First-principles data

Formula, System, Method, Remark, "EB(B 1s) − EB(B 1s, perfect crystal) [eV]"
hexagonal BN, "B–Al complex (BN–AlB), at the measured lattice, charge +2, atom: B with 3 N at 1.53 to 1.67 Å and 1 Al at 2.11 Å, part of the defect", PBEsol ΔSCF on r2SCAN geometries, "such values missed their lab check, which had only other elements", 2.21